Simulation summary

Crystal	Symmetry	Method	Result	observed
tungsten(VI) oxytetrachloride	#79	r²SCAN+rVV10	lattice constant a 8.429 Å; lattice constant c 3.901 Å; density 4.093 g/cm³; mean distance to the nearest neighbour 2.105 Å; shortest distance from Cl to its first shell of neighbours 2.292 Å; longest distance from Cl to its first shell of neighbours 2.292 Å	a = 8.48, c = 3.99 Å, density = 3.95 g/cm³ (tetragonal)
Cd₃ZnS₄	#160	DFT (PBEsol)	formation energy -0.67 eV/atom	-